crystal, symmetry, method, remark, result
Sr2In3Ga4Al, P-4m2, r2SCAN meta-GGA, -, "electrons per atom (filled shells, Ga 4p) 2.4; band centre from the Fermi level (filled shells, Ga 4p) -3.14 eV; electrons per atom (filled shells, Al 3p) 2.0; band centre from the Fermi level (filled shells, Al 3p) -3.58 eV"
monoclinic RbK3In2Br6, C2/m, r2SCAN+rVV10 shifted to the HSE06 gap, -, onset of direct absorption at 1 per μm 3.86 eV; computed onset above band gap 0.04 eV; onset of direct absorption at 10 per μm 4.25 eV; direct absorption at 589 nm 0.00 per μm; efficiency of an ideal solar cell 0.5 μm thick by direct absorption 0.2 %
orthorhombic VMnPd4, Pmmm, r2SCAN meta-GGA, -, volume 14.7 Å³ per atom
rhombohedral Na4Tm3ScTe8, R-3m, r2SCAN+rVV10, 4f levels left out, energy above hull 3 meV/atom; density 5.79 g/cm³; formation energy with spin-orbit coupling -1.494 eV/atom
monoclinic SrAlH4I, C2/m, HSE06 hybrid DFT, -, computed band gap 4.42 eV
tetragonal Mg8PtIn5, I-4m2, r2SCAN meta-GGA, -, resistivity times mean free path along worst axis 20.3 ×10⁻¹⁶ Ω m²
Tl2ScInO6, R3, r2SCAN meta-GGA, -, nearest neighbours (Sc–O) 2.08 Å; nearest neighbours (In–O) 2.14 Å; nearest neighbours (Tl–O) 2.19 Å
orthorhombic MgTaPt2, Pmm2, r2SCAN meta-GGA, -, nearest neighbours (Mg–Pt) 2.73 Å; nearest neighbours (Ta–Pt) 2.78 Å